Within a mean-field microkinetic model on r2SCAN+rVV10//rev-vdW-DF2 (worse than guessing on published processes), ABC-type thermal ALD of PtSi (A = PtCl2(CO)2, B = SiCl4, C = H2) on Si-terminated PtSi(011) (cell axes b < a < c) (doses: 10 Pa for 2 s then 100 Pa for 10 s then 100 Pa for 10 s, with 5 s purges) (remark: this model missed its lab check; growth from the precursor alone may be false; the model has no sink for the precursor's carbon, so any that stays limits growth; some by-products' volatility is assumed; saturation is unsure, as dense layers rebuild the surface; no growth of PtSi, with solid C favoured; that may be false, as this functional puts deposition too far uphill; not yet steady) is found to have a net growth per cycle (GPC) of Pt at 200 °C of 0.0065 atoms/nm² and a net growth per cycle (GPC) of Si at 200 °C of 0.00 atoms/nm².